m-HfO2, Al-Ba pair (Al_{Hf}–Ba_{Hf}), charge -3, atom: Ba with 8 O at 2.39 to 3.20 Å, part of the defect / DFT-r2SCAN / QTAIM atomic charge of Ba in the ground state: 1.56 e